First-principles data

When oxygen vacancy with incorporated nitrogen near the interface between amorphous SiO₂ and the amorphous InGaZnO₄ beneath it (within non-crystalline InGaZnO₄, 1.3 Å from interface no. 1) is calculated with DFT-HSE06 (remark: one site in one model; a lower structure may be missing; the passivant doesn't stay bonded at the defect; includes a wider rearrangement of the stack; an unsure charge correction; not checked against measurements), the detachment energy of nitrogen as a free atom when the Fermi level lies at the valence band edge of amorphous InGaZnO₄ is 4.97 eV and the binding energy with respect to atomic N (positive = exothermic binding) at EF = EV + Eg/2 of amorphous InGaZnO₄ is 2.35 eV.